First-principles data

compound & case & theory & remark & distance from the attacked Si to the leaving C [Å] & distance from the attacked Si to the molecule's O [Å] & distance from the molecule's O to the transferred H [Å] & distance from the leaving C to the transferred H [Å] \\
\hline
non-crystalline SiC hydrogenated to 42 at.% H (cell formula Si40C44H60) & reaction Si-C + CH3OH → Si-OCH3 + H-C of one molecule with one Si-C bond, at one 1.89 Å bond picked for a low product, with the attacked Si bonded to 4 C, and the leaving C to 1 H and 3 Si at angles of 84°, 113° and 116° to the bond, in the product & r²SCAN+rVV10 & the glass is a bond-switching model & 3.32 & 1.67 & 2.61 & 1.09 \\